Computed values

We ran HSE06+D3 on triclinic KSbSe₂ [P1̄, triclinic] and found that its calculated E_g is 1.96 eV.
We ran LAK on Hg7InS6Cl5 [P-1] (on the r2SCAN+rVV10 structure) and found that its calculated E_g is 2.10 eV. In the lab, Hg7InS6Cl5 (triclinic) shows a band gap of 2.54 eV.